amorphous In-Zn oxide (In:Zn = 2:1), O atom (bonded to 3 In and 1 Zn; 2.84 Å from the defect) at interstitial H (charge -1; as H on metal; nearest metals Zn at 1.6 Å, Zn at 1.8 Å, Zn at 2.9 Å, In at 2.9 Å and In at 3.1 Å)
functional: DFT-r2SCAN
remark: not checked against measurements; a learned potential made the glass; usually not the lowest form at this charge; without the cell's charged background, about 0.2 eV higher per unit of positive charge; with the core hole its sign may differ
initial-state O 1s binding-energy shift (relative to its element's mean in the defect-free film): 0.62 eV
initial-state O 1s binding-energy shift (relative to the same atom without the defect): -0.14 eV

a-InGaO (In:Ga = 1:5), O atom (bonded to 1 In and 2 Ga; 3.66 Å from the defect) at an O vacancy holding one H (charge +1; as H on metal; the missing O was bonded to 3 Ga; nearest metals Ga at 1.9 Å, Ga at 2.2 Å, Ga at 2.5 Å, Ga at 3.4 Å and Ga at 3.4 Å)
functional: DFT-r2SCAN
remark: not checked against measurements; a learned potential made the glass; includes a lasting rearrangement of the glass; without the cell's charged background, about 0.2 eV higher per unit of positive charge; with the core hole its sign may differ
initial-state O 1s binding-energy shift (relative to its element's mean in the defect-free film): -0.20 eV
initial-state O 1s binding-energy shift (relative to the same atom without the defect): 0.12 eV

a-GaZnO (Ga:Zn = 1:5), O atom (bonded to 1 Ga and 2 Zn; 1.50 Å from the defect) at interstitial H (charge -1; as a hydroxyl; nearest metals Zn at 2.5 Å, Zn at 2.5 Å, Zn at 2.6 Å, Zn at 2.6 Å and Zn at 2.9 Å)
functional: DFT-r2SCAN
remark: not checked against measurements; a learned potential made the glass; it may ionize in a larger cell; metals trap two of the electrons, and in HSE06 such forms are almost never as stable as charge +1; includes a lasting rearrangement of the glass; without the cell's charged background, about 0.2 eV higher per unit of positive charge; with the core hole its sign may differ
initial-state O 1s binding-energy shift (relative to its element's mean in the defect-free film): 0.02 eV
initial-state O 1s binding-energy shift (relative to the same atom without the defect): 0.27 eV

In-Ga-Zn oxide (amorphous, 1:1:2 metal atomic ratio), O atom (bonded to 1 In and 2 Ga; 2.96 Å from the defect) at interstitial H (charge +1; as a hydroxyl; nearest metals Zn at 2.4 Å, Zn at 2.6 Å, Ga at 2.6 Å, In at 2.8 Å and Ga at 2.8 Å)
functional: DFT-r2SCAN
remark: not checked against measurements; a learned potential made the glass; without the cell's charged background, about 0.2 eV higher per unit of positive charge; with the core hole its sign may differ
initial-state O 1s binding-energy shift (relative to its element's mean in the defect-free film): 0.56 eV
initial-state O 1s binding-energy shift (relative to the same atom without the defect): 0.10 eV

In-Ga-Zn oxide (amorphous, 2:1:1 metal atomic ratio), O atom (bonded to 3 In and 1 Ga; 2.55 Å from the defect) at an O vacancy holding one H (charge -1; as H on metal; the missing O was bonded to 1 In, 2 Ga and 1 Zn; nearest metals Ga at 1.6 Å, Ga at 1.6 Å, Zn at 2.1 Å, In at 2.1 Å and In at 3.7 Å)
functional: DFT-r2SCAN
remark: not checked against measurements; a learned potential made the glass; it may ionize in a larger cell; metals trap two of the electrons, and in HSE06 such forms are almost never as stable as charge +1; without the cell's charged background, about 0.2 eV higher per unit of positive charge; with the core hole its sign may differ
initial-state O 1s binding-energy shift (relative to its element's mean in the defect-free film): 0.04 eV
initial-state O 1s binding-energy shift (relative to the same atom without the defect): 0.05 eV

a-InGaO (In:Ga = 1:1), O atom (neighbours Ga at 1.80 Å (which has 4 O), In at 2.05 Å (5 O), In at 2.21 Å (6 O)), sample 8, generated by quenching, no defect introduced
functional: DFT-r2SCAN
remark: not checked against measurements; a learned potential made the glass
initial-state O 1s binding-energy shift (relative to its element's mean in the defect-free film): -0.10 eV

In-Ga-Zn oxide (amorphous, 1:2:1 metal atomic ratio), O atom (bonded to 1 In, 1 Ga and 1 Zn; 3.06 Å from the defect) at an O vacancy holding one H (charge +1; as H on metal; the missing O was bonded to 2 In and 1 Ga; nearest metals Ga at 1.9 Å, In at 2.3 Å, In at 2.3 Å, Zn at 3.0 Å and In at 3.7 Å)
functional: DFT-r2SCAN
remark: not checked against measurements; a learned potential made the glass; without the cell's charged background, about 0.2 eV higher per unit of positive charge; with the core hole its sign may differ
initial-state O 1s binding-energy shift (relative to its element's mean in the defect-free film): -0.08 eV
initial-state O 1s binding-energy shift (relative to the same atom without the defect): 0.07 eV

a-GaZnO (Ga:Zn = 2:1), O atom (bonded to 2 Ga and 1 Zn; 3.15 Å from the defect) at an O vacancy holding two H (charge +2; as one H on metal and a hydroxyl; the missing O was bonded to 2 Ga and 2 Zn; nearest metals Ga at 1.7 Å, Ga at 2.3 Å, Zn at 2.4 Å, Zn at 2.5 Å and Ga at 3.5 Å)
functional: DFT-r2SCAN
remark: not checked against measurements; a learned potential made the glass; without the cell's charged background, about 0.2 eV higher per unit of positive charge; with the core hole its sign may differ
initial-state O 1s binding-energy shift (relative to its element's mean in the defect-free film): 0.26 eV
initial-state O 1s binding-energy shift (relative to the same atom without the defect): 0.47 eV